At the r2SCAN meta-GGA level, Ho5YN6 (C2/m) (remark: 4f levels left out) shows a calculated electronic band gap of 0.44 eV.

According to HSE06 hybrid DFT, Ni2GeSe3 (Cc) has a calculated electronic band gap of 0.00 eV.

According to HSE06 hybrid DFT, Tl4CeBi3S8 (R-3m) has a calculated electronic band gap of 1.15 eV.

According to r2SCAN meta-GGA, cubic KTlCu2F6 (Fm-3m, #225) has a calculated electronic band gap of 0.00 eV.

At the HSE06 hybrid DFT level, triclinic Ca2Fe(BO3)2 (P-1, #2) shows a calculated electronic band gap of 3.88 eV.

According to HSE06 hybrid DFT, monoclinic Mn5(PO4)2(P2O7)2 (P2_1/c, #14) has a calculated electronic band gap of 0.00 eV.

At the HSE06 hybrid DFT level, orthorhombic BaO3 (Aea2, #41) shows a calculated electronic band gap of 4.49 eV.

According to HSE06 hybrid DFT, trigonal CsLiZrBr6 (P-31c, #163) has a calculated electronic band gap of 4.10 eV.

At the HSE06 hybrid DFT level, cubic Cs2SeBr6 (Fm-3m, #225) shows a calculated electronic band gap of 2.47 eV.

According to r2SCAN meta-GGA, tetragonal BaSr2 (I4/mmm, #139) has a calculated electronic band gap of 0.00 eV.

At the HSE06 hybrid DFT level, triclinic Nd2W2O7(TeO3)2 (P-1, #2) (remark: 4f levels left out) shows a calculated electronic band gap of 4.57 eV.

At the HSE06 hybrid DFT level, monoclinic RbAgBiF5 (C2/c, #15) shows a calculated electronic band gap of 4.56 eV.

According to HSE06 hybrid DFT, C16H12N2S (P-1) has a calculated electronic band gap of 3.82 eV.

According to r2SCAN meta-GGA, YCu6Au6 (Immm) has a calculated electronic band gap of 0.00 eV.

At the HSE06 hybrid DFT level, monoclinic Tl2BaPuBr8 (P2/m, #10) shows a calculated electronic band gap of 1.12 eV.

At the HSE06 hybrid DFT level, monoclinic UTe4Cl6 (C2/m, #12) shows a calculated electronic band gap of 0.86 eV.